crystal, system, method, remark, spin moment of the ferromagnetic slab after coating minus that before [μB per molecule]
pristine Ni(111), "ordered monolayer of the phosphonic acid C11H23O3P (R-PO(OH)2 → RPO3H* + ½ H2, R = undec-10-enyl), packing density 3.21 molecules/nm², 1 per supercell", BEEF-vdW on rev-vdW-DF2 geometries, not checked against measurements; uncertain by about 0.2 μB, 0.3